{"compound": "Cu substituting for Si at the (110) twin boundary in MnP-type NiSi", "system": "substituting for Si 1.0 Å from the boundary plane, one solute atom per 0.68 nm²", "method": "r²SCAN", "remark": "not checked against measurements", "energy of the segregated solute minus that of the solute on a substitutional site in bulk NiSi [eV]": -0.29}